First-principles data

compound  case  theory  remark  result
InGaZnO4 quenched into the amorphous state at 270 K ps⁻¹  O atom (bonded to 2 In and 1 Ga; to 3 In and 1 Ga without the defect; 3.45 Å from the defect) at interstitial H (charge -1; as a hydroxyl; nearest metals Zn at 2.4 Å, Ga at 2.4 Å, Ga at 2.8 Å, Ga at 3.4 Å and Ga at 3.6 Å)  DFT-r2SCAN  such values missed their lab check; a learned potential made the glass; metals trap two of the electrons, and in HSE06 such forms are almost never as stable as charge +1; includes a lasting rearrangement of the glass  quadrupole coupling C_Q of ¹⁷O 4.50 MHz; field-gradient asymmetry η 0.21
amorphous In-Ga-Zn oxide (In:Ga:Zn = 10:1:1)  O atom (bonded to 4 In at 2.17 to 2.30 Å), defect-free, quenched sample 4  DFT-r2SCAN  such values missed their lab check; a learned potential made the glass  quadrupole coupling C_Q of ¹⁷O 2.24 MHz; field-gradient asymmetry η 0.73
amorphous In-Ga-Zn oxide (In:Ga:Zn = 2:2:1)  O atom (bonded to 3 In and 1 Ga; to 2 In and 1 Ga without the defect; 3.30 Å from the defect) at interstitial H (charge -1; as H on metal; nearest metals In at 1.8 Å, In at 2.0 Å, Ga at 2.8 Å, In at 3.1 Å and Zn at 3.2 Å)  HSE06 on r2SCAN geometries  such values missed their lab check; a learned potential made the glass; usually not the lowest form at this charge  quadrupole coupling C_Q of ¹⁷O -4.07 MHz
amorphous Ga2O3  O atom (bonded to 3 Ga; 3.62 Å from the defect) at an O vacancy holding one H (charge -1; as H on metal; the missing O was bonded to 4 Ga; nearest metals Ga at 1.2 Å, Ga at 1.5 Å, Ga at 3.2 Å, Ga at 3.4 Å and Ga at 3.4 Å)  LAK on r2SCAN geometries  such values missed their lab check; a learned potential made the glass; metals trap two of the electrons, and in HSE06 such forms are almost never as stable as charge +1  quadrupole coupling C_Q of ¹⁷O 4.03 MHz
amorphous mixed oxide of indium, gallium and zinc in the atomic proportions 4:1:1  O atom (bonded to 4 In; 3.77 Å from the defect) at interstitial H (charge +1; as a hydroxyl; nearest metals In at 2.4 Å, In at 2.6 Å, In at 2.7 Å, Zn at 2.7 Å and In at 3.1 Å)  DFT-r2SCAN  such values missed their lab check; a learned potential made the glass  quadrupole coupling C_Q of ¹⁷O 3.60 MHz; field-gradient asymmetry η 0.31
amorphous In-Zn oxide (In:Zn = 1:3)  O atom (bonded to 1 In and 3 Zn; 2.87 Å from the defect) at interstitial H (charge -1; as a hydroxyl; nearest metals Zn at 2.0 Å, Zn at 2.2 Å, Zn at 2.6 Å, In at 2.6 Å and Zn at 2.7 Å)  LAK on r2SCAN geometries  such values missed their lab check; a learned potential made the glass; it may ionize in a larger cell; metals trap two of the electrons, and in HSE06 such forms are almost never as stable as charge +1  quadrupole coupling C_Q of ¹⁷O 2.96 MHz
amorphous mixed oxide of indium, gallium and zinc in the atomic proportions 5:1:3  O atom (bonded to 2 In and 2 Zn; 2.84 Å from the defect) at an O vacancy (charge +2; the missing O was bonded to 1 Ga and 2 Zn; nearest metals Zn at 2.4 Å, Ga at 2.5 Å, Zn at 2.7 Å, Zn at 3.0 Å and Zn at 3.4 Å)  HSE06 on r2SCAN geometries  such values missed their lab check; a learned potential made the glass; includes a lasting rearrangement of the glass  quadrupole coupling C_Q of ¹⁷O -1.64 MHz
amorphous mixed oxide of indium, gallium and zinc in the atomic proportions 2:1:1  O atom (bonded to 1 In, 1 Ga and 1 Zn; 3.37 Å from the defect) at interstitial H (charge -1; as a hydroxyl; nearest metals In at 2.6 Å, In at 2.7 Å, Zn at 2.8 Å, Ga at 2.8 Å and Zn at 3.2 Å)  DFT-r2SCAN  such values missed their lab check; a learned potential made the glass; it may ionize in a larger cell; metals trap two of the electrons, and in HSE06 such forms are almost never as stable as charge +1  quadrupole coupling C_Q of ¹⁷O 4.90 MHz; field-gradient asymmetry η 0.59